At the SevenNet-l3i5+D3(BJ) (machine-learned potential) level, wurtzite CdS (+2% biaxial strain in the (10-10) plane, other dimensions held) shows a strain energy of 7.738 meV atom⁻¹ and an average in-plane stress (tensile positive) of 2.357 GPa.

According to PET-MAD-S 1.6 (machine-learned potential), PbSi5C6 (space group P3m1) (+1.6% biaxial strain in the (10-10) plane, other dimensions held) has a strain energy of 8.821 meV atom⁻¹ and an average in-plane stress (tensile positive) of 7.178 GPa.

At the WC level, SrCu2Ga (space group R-3m) (+0.5% uniaxial strain along [0001]) shows a DOS near EF (about ±0.2 eV) of 0.479 states/eV per atom and an average Fermi velocity of 6.341 10⁵ m/s.

At the PBE+D3(BJ) level, CuC5N3H4S (space group No. 4) (+0.5% biaxial strain in the (001) plane) shows a strain energy of 0.027 meV atom⁻¹ and an average in-plane stress (tensile positive) of 0.197 GPa.